- cubic Sc₂O₃ (space group Ia3̄, no. 206), N_O–Vac_Sc center: HSE06 hybrid DFT (remark: the host may rearrange around v_Sc(+2); a lower state of v_Sc(+2) may be missing) pair binding energy for Fermi level at the host's own trapped hole's level (energy released on pairing) 3.81 eV